single-layer In₂S₃ with an α-In₂Se₃-type structure, in a form with sixfold metals and the middle anion moved along a lattice vector, on its own relaxed lattice by r²SCAN+rVV10 (remark: not checked against measurements) -> energy relative to the polar form -51.93 meV per 5-atom cell
monolayer α-In₂Se₃, at -4% biaxial strain, in a form with sixfold metals and the middle anion moved towards a lower metal, on the polar form's lattice by LDA (remark: not checked against measurements) -> energy relative to the polar form -121.71 meV per 5-atom cell
single-layer Ga₂Se₃ with an α-In₂Se₃-type structure, in a form that is polar, but stacked as AbBaC, on its own relaxed lattice by LDA (remark: not checked against measurements; the gap closes away from the polar form, so it's sensitive to the k-mesh) -> energy relative to the polar form 12.80 meV per 5-atom cell